According to r2SCAN, an In atom (bonded to 5 O; 2.99 Å from the defect) at an O vacancy with two H 3.5 and 4.1 Å away (charge 0; as two H on metals; the missing O was bonded to 1 In and 2 Ga; the metals nearest to the vacant site are Ga at 2.0 Å, In at 2.0 Å, Ga at 2.3 Å, In at 3.0 Å and In at 3.5 Å) in amorphous In-Ga-O with In:Ga = 1:2 (remark: such values missed their lab check, which had only other elements; a learned potential made the glass) has a ¹¹⁵In NQCC (C_Q) of 277 MHz and a quadrupole asymmetry parameter η of 0.51. According to r2SCAN, polar orthorhombic HfO$_{2}$ (space group Pca2_1) with 6.25% of the cations replaced by Y and 3.12% by W (zero external stress, single Hf$_{29}$Y$_{2}$WO$_{64}$ SQS cell, concerted ferroelectric switching via tetragonal geometry) (remark: not checked against measurements) has a transition-state energy for polarization switching, relative to the initial polar state of 61.8 meV per formula unit, a relative energy of the reversed state (initial state = 0, dopants not redistributed) of -6.4 meV per formula unit and a P$_{s}$ along c (ΔP/2) of 50.9 μC/cm2. At the r2SCAN+rVV10 level, a shorted capacitor of wurtzite ZnO (0001) between N-ended MoN(0001) electrodes (8 cation planes thick, NiAs-type MoN strained to fit the film, abrupt single-domain model, planes counted from the interface that the polarization points away from) (remark: not checked against measurements; an electrode reconstructed) shows a Fermi-level density of states of cation layer 1 of 0.25 per eV per cation, a Fermi-level density of states of cation layer 2 of 0.33 per eV per cation, a Fermi-level density of states of cation layer 3 of 0.11 per eV per cation, a Fermi-level density of states of cation layer 4 of 0.050 per eV per cation, a Fermi-level density of states of cation layer 5 of 0.026 per eV per cation and a Fermi-level density of states of cation layer 6 of 0.017 per eV per cation. According to r2SCAN+rVV10, the reaction O-H* + O-Ta(NtBu)(NEt2)2* → (O)2Ta(NtBu)(NEt2)* + HNEt2 (later ligand exchange; following O-H* + Ta(NtBu)(NEt2)3 → O-Ta(NtBu)(NEt2)2* + HNEt2; the grafted Ta is bonded to two O and one OH of the surface) on hydroxylated monoclinic HfO$_{2}$ (001) with a bridging OH density of 7.6 nm⁻² (cell area 1.06 nm²) (remark: charges from the smooth valence density) has a transition-state Bader charge of the reacting hafnium atom of 2.61 e, a transition-state Bader charge of the reacting oxygen atom of -1.35 e, a transition-state Bader charge of the reacting hydrogen atom of 0.61 e, a transition-state Bader charge of the reacting tantalum atom of 2.55 e and a transition-state Bader charge of the reacting nitrogen atom of -1.26 e. At the HSE06 level, Cd on In's site in InAl3P4 in P-43m (an ordered alloy) shows a d$_{min}$(Cd–P), q = 0 of 2.50 Å, a Δr(Cd) from the lattice site, q = 0 of 0.06 Å, a d$_{min}$(Cd–P), q = -1 of 2.52 Å and a Δr(Cd) from the lattice site, q = -1 of 0.01 Å. According to r2SCAN with semicore states, a Zn atom (bonded to 4 O at 1.88 to 2.08 Å) in amorphous In-Ga-Zn oxide (In:Ga:Zn = 1:4:1) (defect-free, quenched sample 6) (remark: such values missed their lab check; a learned potential made the glass) has a ⁶⁷Zn quadrupole coupling constant (C_Q) of -26.6 MHz. At the r2SCAN level, a Ga atom (bonded to 5 O; 3.68 Å from the defect) at an O vacancy holding one H (charge +1; as H on metal; the missing O was bonded to 2 In and 2 Zn; nearest metals Zn at 2.0 Å, In at 2.1 Å, In at 2.1 Å, Ga at 3.7 Å and Ga at 3.7 Å) in amorphous In-Ga-Zn oxide (In:Ga:Zn = 5:1:6) (remark: such values missed their lab check; a learned potential made the glass; includes a lasting rearrangement of the glass) shows a ⁷¹Ga quadrupolar coupling constant C_Q of 10.5 MHz and a quadrupole asymmetry parameter η of 0.54. According to PBEsol, the band of the Si-O stretch of OH bonded to Si (mixed with the bend of OH bonded to Si; motion of the slab's own bonds; the higher in wavenumber of 2 such; one mode per cell) at the reacting site before the step O-MoOCl3* + H2S → O-MoOCl2(SH)* + HCl (earlier: MoOCl4 binds at O-H and loses Cl as HCl) on α-cristobalite SiO2(101) with 4.9 single silanols per nm² (1.6 nm² cell) has a mean bond length ⟨r⟩ of the stretching bonds of 1.643 Å. According to r2SCAN+rVV10, a short-circuited W(110)/Hf$_{0.5}$Zr$_{0.5}$O$_{2}$(001)/W(110) capacitor with a polar Pca2_1 film (8 cation planes thick, ordered alloy, bcc W strained to fit the film, abrupt single-domain model, polarization counted from cubic fluorite, with Hf in place of all the outermost cations at its top interface, polarized away from the top interface) (remark: not checked against measurements) has an electric field in the film perpendicular to the interfaces (positive in the polarisation direction) of 3.2 MV/cm. According to PBE0-D3(BJ)//ωB97X-D3(BJ), an intermediate of the gas-phase oxidative addition Rh(hfac)(CO) + HCl → RhH(hfac)Cl(CO) (singlet, with both the old and the new bonds; hfac: hexafluoroacetylacetonate) (remark: not checked against measurements) has a ΔH_298 with respect to the isolated reactants of -76.8 kJ mol⁻¹. At the r2SCAN+rVV10 level, an As dangling bond (back-bonded to two Ga) near the Al$_{2}$O$_{3}$/As-terminated GaAs(001) interface (0.7 Å into the GaAs from interface 1, the upper As-terminated (001) face of GaAs against Al2O3, total charge 0, reaction: among the atoms of As• + NH3, a step that breaks As-As, Al-N and N-H and forms As-N, As-H and Al-N) (remark: one path at one site in one model; not checked against measurements) shows an initial-state energy relative to the isolated neutral dangling bond and gas-phase NH$_{3}$ of -0.83 eV and an energy of the final state with respect to the neutral dangling bond plus free NH$_{3}$ of -0.07 eV. At the r2SCAN level, an yttrium–boron defect pair (Y$_{Al}$–B$_{Al}$) in AlN (aluminum nitride) (charge 0, Cs symmetry, local vibrational mode: the highest of 3, mainly a stretch of N-B) shows a mode kinetic energy fraction on the defect B of 0.61, a fractional contribution to the kinetic energy of the mode from one nitrogen atom located 1.47 Å from the defect boron of 0.30 and an inclination to the c axis of the motion of the boron atom in the defect of 10 degrees.